With DFT-r2SCAN, we obtain for Re on In's site in zinc-blende InP in F-43m (charge 0, atom: P with 1 Re at 2.30 Å and 3 In at 2.61 Å, 2.3 Å from the defect) a P Bader charge q (ground state) of -0.68 e and a Bader charge difference Δq of P (defective minus pristine crystal) of 0.14 e.